Computed values

CaLaPt2Zn2 (P-3m1) | DFT (PBEsol) (remark: without LO-TO splitting) | highest optical phonon frequency at Γ: 206 cm⁻¹
HfRuCoAl (F-43m), on the lattice of HfRuIrAl | DFT (r2SCAN) | electronic density of states near the Fermi level (within about 0.2 eV): 0.071 states/eV per atom | maximum local spin moment: 0.055 μB
Rb2S (Fm-3m), on the lattice of K2S | DD-RSH-CAM | computed smallest direct gap: 5.090 eV
Al3B2As5 (Imm2) | r2SCAN+rVV10 | atomic volume: 18.8 Å³ per atom
Mg3SSe2 (P3m1) | hybrid DFT (HSE06) | formation energy per atom: -1.46 eV/atom
MgZn4Se2Te3 (R3m) | HISS | computed smallest direct gap: 1.966 eV | hole effective mass (harmonic mean over directions): 0.323 mₑ
Mg4MnSe2Te3 (Imm2) | DFT (PBEsol) (remark: not the ground state) | hole effective mass (harmonic mean over directions): 0.466 mₑ | G_H: 12.25 GPa | Young's modulus E in the Hill approximation: 33.49 GPa | maximum local spin moment: 4.356 μB | polycrystalline Poisson's ratio ν (Hill average): 0.367 | longitudinal wave speed c_L in a polycrystal: 3.875 km/s
Ti2NbCN2 (Imm2) | DFT (r2SCAN) | atomic volume: 10.1 Å³ per atom
TiW2RuN4 (P-3m1) | DFT (PBEsol) | formation energy per atom: -0.59 eV/atom
WGe2 (I4/mmm) | PET-MAD-S 1.6 (machine-learned potential) | lowest zone-centre optic mode frequency (negative when imaginary): 168.8 cm⁻¹
CoAlSi (F-43m) | N12 | bulk modulus B_0: 164 GPa
AgSrCO3F (P-6m2) | DFT (PBEsol) | m_e*: 0.76 mₑ